Computed values

Formula & Space group & System & Method & Remark & Result \\
\hline
Co4Mn (100) surface & I4/m & 8.2 Å slab & r²SCAN & - & density of states N(E) averaged over approximately EF ± 0.2 eV 0.710 states/eV per atom; spin polarisation of the electronic states near the Fermi level -61.57 %; maximum site-projected spin moment 3.943 μB \\
ilmenite-type magnesium metagermanate & R-3 & As atom occupying a Ge lattice site (As_Ge), 1 of 8 replaced & r²SCAN & - & total magnetic moment per cell 0.999 μB; maximum site-projected spin moment 0.259 μB \\
Pd6Ca8Sr & R-3 & neutral Sr self-interstitial (Sr_i), periodic cell with 30 atoms & r²SCAN & - & max. displacement of host atoms 0.574 Å \\
W2P3 & C2/m & - & GGA-PBEsol & without LO-TO splitting & top zone-centre optical mode 486 1/cm \\
Ga5NiIr6 & - & film with its surfaces parallel to the (001) planes, approx. thickness: 13 Å, orientation: {110} (parent cubic basis), substitution: Cd for outermost Ga & PBEsol+DMFT & - & largest screened d-shell local moment in the paramagnetic phase 0.337 μB; maximum instantaneous local moment of a d shell 1.080 μB; m*/m_band 1.210 \\
Co4Mn2PdFe2 & C2/m & - & PBEsol+DMFT & - & largest screened d-shell local moment in the paramagnetic phase 1.457 μB; maximum instantaneous local moment of a d shell 2.444 μB; m*/m_band 2.503 \\
TaMoSe3Te & Cm & sheet, 1 layer & rVV10 & - & formation enthalpy -0.46 eV atom⁻¹ \\
AgAl5 & P3m1 & neutral Al interstitial, 48-atom cell, Al-rich & MACE-MPA-0 (machine-learned potential) & doubtful: the cell, or its vacuum, may be too small for this result & defect formation enthalpy ΔHf 2.26 eV \\